{"compound": "CrNb6", "space_group": "C2/m, monoclinic", "system": "+1% [100] uniaxial strain", "method": "r2SCAN meta-GGA", "remark": "without LO-TO splitting", "maximum zone-center phonon frequency (no LO-TO splitting) [cm^-1]": 230}
{"compound": "ZrTiSb2", "space_group": "R-3m", "method": "PET-OMat-S (machine-learned potential)", "K_0 [GPa]": 89}